Calculated properties

rock-salt TiC, -0.75% uniaxial strain parallel to [001] by PET-MAD-S 1.6 (machine-learned potential) => energy relative to the unstrained cell 0.840 meV/atom, uniaxial stress, positive in tension -3.509 GPa